Computed values

r²SCAN predicts that a (01-18) slab of Ba2Mg(BO3)2 in R-3m, No. 166 (terminated by 2 O, with B beneath) has an O surface-atom displacement along the outward normal, referenced to the slab center of -0.36 Å.

r²SCAN predicts that a (10-11) slab of Hf2GaN in R-3m, No. 166 (terminated by a half-occupied layer of N, with Hf beneath) has a N surface-atom displacement along the outward normal, referenced to the slab center of -0.18 Å.

r²SCAN gives the (001) surface of La5Rh2 in C2/c (ending in LaRh over La) a La surface-atom displacement along the outward normal, referenced to the slab center of -0.12 Å and a Rh surface-atom displacement along the outward normal, referenced to the slab center of -0.36 Å.

r²SCAN predicts that the (100) surface of MnCo2Ga3 in P4/mmm (ending in half a plane of MnCo2 over 3 Ga) has a Mn surface-atom displacement along the outward normal, referenced to the slab center of -0.10 Å and a Co surface-atom displacement along the outward normal, referenced to the slab center of -0.40 Å.